Within transition-state theory on rev-vdW-DF2//r2SCAN+rVV10, bis(tert-butylimido)bis(dimethylamido)molybdenum adsorbed on a full inhibitor layer of aniline (bound by aniline → C6H6N* + ½ H2; 2.6 per nm²), less one molecule per cell, on bare Mo(110) surface (in-plane cell area 1.54 nm², pressure of the gas 10 Pa) (remark: not checked against measurements; with estimated vibrations) is found to have a lg θ$_{eq}$ for molecular adsorption at 250 °C, with no reactions considered of -8.0.
Trimethylaluminium adsorbed on a full inhibitor layer of acetic acid (bound by AcOH + OH* → C2H3O2* + H2O; 5.4 per nm²), less one molecule per cell, on a-Al$_{2}$O$_{3}$ slab with 7.2 surface OH per nm² (in-plane cell area 1.11 nm², pressure of the gas 10 Pa) was studied in transition-state theory on r2SCAN+rVV10 (remark: not checked against measurements; one patch of a glass that a learned potential made; the reference layer relaxed to a lower form; the slab has a lower form; with estimated vibrations), where its lg θ$_{eq}$ for molecular adsorption at 250 °C, with no reactions considered equals -0.8.
Within transition-state theory on optB88-vdW//r2SCAN+rVV10, C6H6 adsorbed on bare Ru(0001) surface (in-plane cell area 1.01 nm², pressure of the gas 10 Pa) (remark: not checked against measurements) is found to have a lg θ$_{eq}$ for molecular adsorption at 250 °C, with no reactions considered of 0.0.
WF6 adsorbed on a full inhibitor layer of acetic acid (bound by AcOH + OH* → C2H3O2* + H2O; 3.4 per nm²) on a-SiO$_{2}$ slab with 4.1 surface OH per nm² (in-plane cell area 1.45 nm², pressure of the gas 10 Pa) was studied in transition-state theory on optB88-vdW//r2SCAN+rVV10 (remark: not checked against measurements; one patch of a glass that a learned potential made; the slab has a lower form; with estimated vibrations), where its lg θ$_{eq}$ for molecular adsorption at 400 °C, with no reactions considered equals -8.7.
Within transition-state theory on r2SCAN+rVV10, tricarbonyl(1,3-cyclohexadiene)ruthenium adsorbed on bare TiN(100) slab (in-plane cell area 1.16 nm², pressure of the gas 10 Pa) (remark: not checked against measurements) is found to have a lg θ$_{eq}$ for molecular adsorption at 250 °C, with no reactions considered of -1.2.
Tricarbonyl(trimethylenemethane)ruthenium adsorbed on a full inhibitor layer of CF3COOH (bound by CF3COOH + NH2* → C2O2F3* + NH3; 3.4 per nm²) on amorphous Si3N4 with 4.3 NH2 and 4.3 NH per nm² (1.16 nm² cell, gas at 10 Pa) was studied in transition-state theory on r2SCAN+rVV10 (remark: not checked against measurements; one patch of a glass that a learned potential made; the slab has a lower form; with estimated vibrations), where its lg θ$_{eq}$ for molecular adsorption at 250 °C, with no reactions considered equals -8.6.
Bis(cyclopentadienyl)dimethylhafnium adsorbed on a full inhibitor layer of acetic acid (bound by AcOH → C2H3O2* + ½ H2; 7.4 per nm²) on bare W(110) (1.48 nm² cell, gas at 10 Pa) was studied in transition-state theory on r2SCAN+rVV10 (remark: not checked against measurements; with estimated vibrations), where its lg θ$_{eq}$ for molecular adsorption at 250 °C, with no reactions considered equals -10.0.
Within transition-state theory on ωB97M-V//r2SCAN+rVV10, H2 adsorbed on a full inhibitor layer of butanal (bound by butanal + H* → C4H9O*; 3.0 per nm²) on hydroxylated monoclinic ZrO$_{2}$($\bar{1}$11) with 4.5 bridging OH nm⁻² (in-plane cell area 1.33 nm², pressure of the gas 10 Pa) (remark: r2SCAN+rVV10 missed its lab check on layers' densities and losses; the reference surface relaxed to a lower form) is found to have a lg θ$_{eq}$ for molecular adsorption at 250 °C, with no reactions considered of -7.8.
RuO4 adsorbed on a full inhibitor layer of trichloro(propyl)silane (bound by Si(nPr)Cl3 → SiC3H7Cl2* + Cl*; 2.0 per nm²), less one molecule per cell, on bare Cu(111) (1.48 nm² cell, gas at 10 Pa) was studied in transition-state theory on rev-vdW-DF2//r2SCAN+rVV10 (remark: not checked against measurements; with estimated vibrations), where its lg θ$_{eq}$ for molecular adsorption at 250 °C, with no reactions considered equals 0.0.
Within transition-state theory on ωB97M-V//r2SCAN+rVV10, HfCl4 adsorbed on a full inhibitor layer of iodoethane (bound by EtI → C2H5* + I*; 1.7 per nm²) on amorphous HfO2 with 6.7 OH per nm² (1.19 nm² cell, gas at 10 Pa) (remark: not checked against measurements; one patch of a glass that a learned potential made; with estimated vibrations) is found to have a lg θ$_{eq}$ for molecular adsorption at 250 °C, with no reactions considered of 0.0.
Within transition-state theory on rev-vdW-DF2//r2SCAN+rVV10, TiCl4 adsorbed on a full inhibitor layer of aniline (bound by aniline + OH* → C6H6N* + H2O; 2.7 per nm²), less one molecule per cell, on a-TiO$_{2}$ slab with 4.1 surface OH per nm² (in-plane cell area 1.46 nm², pressure of the gas 10 Pa) (remark: not checked against measurements; one patch of a glass that a learned potential made; with estimated vibrations) is found to have a lg θ$_{eq}$ for molecular adsorption at 250 °C, with no reactions considered of 0.0.